First-principles data

RbBeAs (No. 12) was studied in r²SCAN+rVV10, where its density ρ equals 3.61 g/cm^3 and its E_coh per atom equals 3.15 eV/atom.
In experiments on CsInSnS4 (β, cubic), the density is 3.85 g/cm³ (calculated from X-ray cell). CsInSnS4 (No. 11) was studied in DFT (PBE), where its density ρ equals 3.86 g/cm^3, its energy relative to competing phases equals -16 meV/atom and its E_coh per atom equals 3.38 eV/atom.
Ba4Fe3HfO12 (R3m) was studied in r2SCAN meta-GGA, where its density ρ equals 6.74 g/cm^3, its energy relative to competing phases equals 20 meV/atom and its E_coh per atom equals 5.72 eV/atom.
Within r²SCAN+U+rVV10, Rb2NaCrCl6 (No. 225) is found to have a volume of 25.4 Å3/atom.
Within HSE06 hybrid DFT, SbAsO3 (No. 33) is found to have a computed E_g of 3.62 eV.
KOsWO6 (No. 74) was studied in r²SCAN+rVV10, where its density ρ equals 6.40 g/cm^3, its energy relative to competing phases equals 45 meV/atom and its E_coh per atom equals 5.76 eV/atom.
Within HSE06+D3, HgPt2Se3 (P-3m1) is found to have a computed E_g of 0.00 eV.
arsenic nitride (No. 29) was studied in r²SCAN+rVV10, where its magnetic moment equals 0.00 μ_B/atom.
NaCo3O6 (No. 12) was studied in r²SCAN+rVV10, where its bulk modulus B_0 equals 83 GPa.
Within r2SCAN meta-GGA, La2MgReO6 (No. 148) is found to have a maximum atomic magnetic moment μ_max of 1.37 Bohr magnetons, a spontaneous magnetization of 0.00 T and an E(lowest non-FM order) − E(FM) of -19 meV per magnetic atom.
Within r2SCAN meta-GGA, caesium arsenide (No. 59) is found to have a formation energy per atom of -0.40 eV/atom.
cesium perchlorate (No. 160) was studied in HSE06 hybrid DFT, where its computed E_g equals 7.28 eV.
Within HSE06 hybrid DFT, half-Heusler TmPtSb (remark: 4f levels left out) is found to have a computed minimum direct band gap of 0.67 eV.
As measured, BeO (P63mc) has an electronic permittivity of 3 (optical dielectric constant). zincblende beryllia was studied in r2SCAN meta-GGA, where its electronic dielectric permittivity ε_el (r2SCAN meta-GGA) equals 2.96.
As measured, SnBr2 (Pnma) has a formation enthalpy of -63.6 kcal/mol, or -0.919 eV/atom (single crystal, 298 K). stannous bromide (No. 62) was studied in r²SCAN+rVV10, where its formation energy per atom equals -0.79 eV/atom.
KAgLa2S4 (No. 63) was studied in r²SCAN+D3, where its formation energy per atom equals -1.93 eV/atom.